Na5Fe2Cr5O12 (space group C2, monoclinic) by r²SCAN -> net spin moment 0.13 Bohr magnetons per atom
NaHHf2O5 (space group Cm) by PBE -> average Hf-site bond length (first coordination sphere) 2.097 Å
Zn3CdS2SeTe (space group Cm, monoclinic), +1.5% biaxial strain in the (001) plane by PBEsol -> volume 23.8 Å³ per atom
Pd3AgSn (space group R3m, rhombohedral) by SCAN -> density of states N(E) averaged over approximately EF ± 0.2 eV 0.841 states/eV per atom
Ba2ZrMnO6 (space group P4/mmm, tetragonal) by HSE06 (remark: not the ground state) -> largest atomic spin magnetic moment 2.709 Bohr magnetons
In2GaSb3 (space group P3m1, trigonal), -1% uniaxial strain along [0001] by PBE -> density of states N(E) averaged over approximately EF ± 0.2 eV 0.032 states/eV per atom, strain energy per atom 0.743 meV/atom, σ (uniaxial, tension positive) -0.670 GPa
CdMnSSe (space group R3m) by AM05 (remark: not the ground state; doubtful) -> density of states N(E) averaged over approximately EF ± 0.2 eV 0.084 states/eV per atom, spin polarization near EF 68.76 %
Fe4Co5Pd (space group Cmmm, orthorhombic) by SevenNet-0 (machine-learned potential) (remark: doubtful: it relaxed to a cell whose proportions differ from the given one's by over 8%) -> volume 11.9 Å³ per atom
Zr2Ti3N5 (space group C2/m, monoclinic) by rVV10 -> calculated Eg 0.00 eV
TaNbAl6 (space group C2/m, monoclinic) by PET-MAD-S 1.6 (machine-learned potential) -> enthalpy of formation -0.42 eV atom⁻¹
HfSeTe, two-dimensional structure by PBE (remark: doubtful) -> valence band maximum below the vacuum level 5.41 eV
TiZr2NbSi4 (space group Pmm2, orthorhombic) by LDA (VWN) -> density of states N(E) averaged over approximately EF ± 0.2 eV 0.534 states/eV per atom